Crystal  System  Method  Remark  O 1s binding energy shift relative to O bonded to 2 H in gas-phase H2O [eV]
aminated m-HfO2(001) (3.8 μ-NH2 nm⁻², 3.8 μ-OH nm⁻²)  O atom (bonded to N and 2 Hf of the surface) of reacted atomic O (turned into H2NO (with NH2 from the slab, on Hf)), coverage 0.95 per nm²  HSE06 ΔSCF on r2SCAN+rVV10 geometries  not checked against measurements; the surface is metastable, as it has a lower form; other products may be lower  -3.59